Calculated properties

| crystal | space group | system | lab value | functional | result |
|---|---|---|---|---|---|
| VTaC2 | R-3m, #166 | - | - | PBE | theoretical density 10.44 g/cm³; average nearest-neighbor distance ⟨dNN⟩ 2.150 Å; a 3.078 Å; lattice parameter c 14.88 Å; mean bond length between the V site and its 6 nearest neighbours 2.133 Å |
| Bi4AuRh | I422, #97 | - | - | PBEsol | theoretical density 12.98 g/cm³; average nearest-neighbor distance ⟨dNN⟩ 2.980 Å; a 7.068 Å; lattice parameter c 5.815 Å; mean bond length between the Bi site and its 15 nearest neighbours 3.461 Å |
| PbGeSTe | R3m, #160 | - | - | r2SCAN | theoretical density 6.553 g/cm³; average nearest-neighbor distance ⟨dNN⟩ 2.822 Å; a 4.195 Å; lattice parameter c 21.92 Å; mean bond length between the Pb site and its 3 nearest neighbours 2.802 Å |
| Sr2IrSnO6 | P4/mmm | - | - | PBEsol | theoretical density 7.513 g/cm³; average nearest-neighbor distance ⟨dNN⟩ 2.154 Å; a 3.982 Å; lattice parameter c 8.113 Å; mean bond length between the Ir site and its 6 nearest neighbours 1.995 Å |
| AuPAsI | Pmm2, #25 | - | - | PBEsol | theoretical density 7.759 g/cm³; average nearest-neighbor distance ⟨dNN⟩ 2.556 Å; a 3.859 Å; lattice constant b 3.901 Å; mean bond length between the Au site and its 8 nearest neighbours 3.100 Å |
| rutile HfO2 | P42/mnm | - | HfO2 (phase not stated): density = 10.2 g/cm³ | LDA | theoretical density 9.633 g/cm³; average nearest-neighbor distance ⟨dNN⟩ 2.060 Å; a 4.777 Å; lattice parameter c 3.180 Å; mean bond length between the Hf site and its 6 nearest neighbours 2.063 Å |
| PbHf2SiO8 | I-4m2, #119 | - | - | PBE | theoretical density 7.944 g/cm³; average nearest-neighbor distance ⟨dNN⟩ 1.893 Å; a 6.785 Å; lattice parameter c 6.540 Å; mean bond length between the Pb site and its 4 nearest neighbours 2.028 Å |
| Nb2LiKO6 | R3m, #160 | R3m order with 20% unlike pairs | - | PBE | theoretical density 3.597 g/cm³; average nearest-neighbor distance ⟨dNN⟩ 1.950 Å; a 5.823 Å; lattice parameter c 30.93 Å |
| PdLiMg2 | Fm-3m, #225 | - | - | PBE | theoretical density 3.941 g/cm³; average nearest-neighbor distance ⟨dNN⟩ 2.809 Å; a 6.487 Å; mean bond length between the Li site and its 8 nearest neighbours 2.809 Å |
| Al6P5As | P-4m2, #115 | - | - | PBEsol | theoretical density 2.603 g/cm³; average nearest-neighbor distance ⟨dNN⟩ 2.378 Å; a 3.892 Å; lattice parameter c 16.50 Å; mean bond length between the Al site and its 4 nearest neighbours 2.383 Å |
| NaHHf2O5 | Cm, #8 | - | - | PBE | theoretical density 6.530 g/cm³; average nearest-neighbor distance ⟨dNN⟩ 1.822 Å; a 18.04 Å; lattice constant b 3.833 Å; lattice parameter c 3.410 Å; lattice parameter β (conventional cell) 96.26 degrees |
| MoGe | P213, #198 | - | - | PBEsol | theoretical density 9.257 g/cm³; average nearest-neighbor distance ⟨dNN⟩ 2.485 Å; a 4.946 Å; mean bond length between the Mo site and its 4 nearest neighbours 2.581 Å |
| PtMoSi | F-43m, #216 | - | - | PBE | theoretical density 10.21 g/cm³; average nearest-neighbor distance ⟨dNN⟩ 2.564 Å; a 5.921 Å; mean bond length between the Pt site and its 8 nearest neighbours 2.564 Å |
| PtZrGe2Si2 | C2, #5 | - | - | PBEsol | theoretical density 8.359 g/cm³; average nearest-neighbor distance ⟨dNN⟩ 2.626 Å; a 5.147 Å; lattice constant b 8.129 Å; lattice parameter c 5.266 Å; lattice parameter β (conventional cell) 118.4 degrees |
| AuLi2Cl3 | P-3m1, #164 | - | - | PBEsol | theoretical density 4.916 g/cm³; average nearest-neighbor distance ⟨dNN⟩ 2.584 Å; a 3.663 Å; lattice parameter c 9.221 Å; mean bond length between the Li site and its 6 nearest neighbours 2.556 Å |
| ScBN2 | Amm2, #38 | - | - | rev-vdW-DF2 | theoretical density 3.413 g/cm³; average nearest-neighbor distance ⟨dNN⟩ 1.641 Å; a 4.680 Å; lattice constant b 2.856 Å; lattice parameter c 18.30 Å; mean bond length between the Sc site and its 3 nearest neighbours 2.065 Å |